DFT results

We ran DFT (PBEsol) on FePtNi4 (space group Cmmm) (+4.5% biaxial strain in the (100) plane, other dimensions held) and found that its density of states within about 0.2 eV of the Fermi level is 1.093 states/eV per atom, its spin polarisation near the Fermi level is -67.74 %, its largest spin moment on one atom is 3.005 μB, its energy relative to the unstrained cell is 61.75 meV/atom and its mean in-plane stress, positive in tension is 17.35 GPa.

When Ir$_{3}$Fe$_{3}$Cu$_{2}$ (space group #65) (under biaxial strain of -3.6% in the (001) plane) is calculated with OFR2, the density of states within about 0.2 eV of the Fermi level is 0.876 states/eV per atom, the spin polarisation near the Fermi level is 3.22 % and the largest spin moment on one atom is 2.645 μB.

When A15 Nb$_{3}$Si (under biaxial strain of +2.4% in the (111) plane) is calculated with HSE12, the density of states within about 0.2 eV of the Fermi level is 0.819 states/eV per atom.

When NiPtPdCu (space group #216) is calculated with DFT (PBEsol), the density of states within about 0.2 eV of the Fermi level is 1.188 states/eV per atom, the mean Fermi velocity is 2.124 10⁵ m/s, the spin polarisation near the Fermi level is -53.80 % and the largest spin moment on one atom is 0.812 μB.

We ran vdW-DF-cx on MgZrPdIn (space group F-43m) and found that its density of states within about 0.2 eV of the Fermi level is 0.447 states/eV per atom and its mean Fermi velocity is 5.154 10⁵ m/s.

When In$_{2}$ZnN (space group #63) is calculated with vdW-DF, the density of states within about 0.2 eV of the Fermi level is 0.215 states/eV per atom.

When ZrFeZn$_{5}$ (space group #123) is calculated with DFT (PBEsol), the density of states within about 0.2 eV of the Fermi level is 0.686 states/eV per atom, the spin polarisation near the Fermi level is -39.31 % and the largest spin moment on one atom is 2.082 μB.

We ran DFT (PBEsol) on Hf$_{3}$Zr$_{3}$PtSb$_{2}$ (space group #189) (under biaxial strain of +0.5% in the (11$\bar{2}$0) plane) and found that its density of states within about 0.2 eV of the Fermi level is 0.616 states/eV per atom, its energy relative to the unstrained cell is 0.757 meV/atom and its mean in-plane stress, positive in tension is 1.111 GPa.